DFT results

PBEsol on rescaled r2SCAN geometries predicts that brittle cleavage along a (10-10) sheet of Mo solutes occupying Ta lattice sites in TaN (tantalum nitride) (P-6m2) (WC-type, 1/4 Mo per primitive surface cell (2.95 per nm²), neutral, cleavage plane between layers spaced 1.70 Å, one side N-terminated, the other Ta-terminated) (remark: not checked against measurements; may be of another magnetic state) has a change in the rigid work of separation per Mo atom (from the pure crystal's) of -0.96 eV, a peak traction (in rigid separation, estimated at r2SCAN's peak opening) of 59.1 GPa and a relative change in the peak traction (from the pure crystal's, estimated at r2SCAN's peak opening) of -6.1 %.